First-principles data

Ag1 Si2 Ti1 (P4/nmm) / OFR2 / density of states within about 0.2 eV of the Fermi level 0.469 states/eV per atom
Sc3Pd2Al4 (P-6), on the lattice of Sc3Pd2In4 / DFT-r2SCAN / density of states within about 0.2 eV of the Fermi level 0.373 states/eV per atom / shear modulus (Hill average) 42.35 GPa / Young's modulus (Hill average) 100.6 GPa / elastic constant C11 104.7 GPa / elastic constant C12 20.79 GPa / elastic constant C13 37.93 GPa
A7 P (R-3m), +1% uniaxial strain along [1-100], other dimensions held / r2SCAN+D3(BJ) / density of states within about 0.2 eV of the Fermi level 0.134 states/eV per atom / energy relative to the unstrained cell 0.765 meV/atom / uniaxial stress, positive in tension 1.803 GPa
Cu1 Ga1 La1 (P6₃/mmc) / DFT-HSE06 / density of states within about 0.2 eV of the Fermi level 0.977 states/eV per atom
Co2 Cu1 Ta1 (Fm3̄m) / DFT-PBEsol / density of states within about 0.2 eV of the Fermi level 0.351 states/eV per atom / mean Fermi velocity 3.617 10⁵ m/s / shear modulus (Hill average) 66.24 GPa / Young's modulus (Hill average) 182.2 GPa / Poisson's ratio (Hill average) 0.375
Co2AlSi2 (P-3m1), -1% biaxial strain in the (0001) plane / DFT-r2SCAN / density of states within about 0.2 eV of the Fermi level 0.272 states/eV per atom / energy relative to the unstrained cell 3.066 meV/atom / mean in-plane stress, positive in tension -4.043 GPa
In1 La1 O6 Pt1 (P312), cell parameters taken from LaPtAlO₆ / DFT-PBEsol / density of states within about 0.2 eV of the Fermi level 0.817 states/eV per atom
Ni2 Ru1 Si4 W2 (P3m1) / DFT-HSE06 / density of states within about 0.2 eV of the Fermi level 0.310 states/eV per atom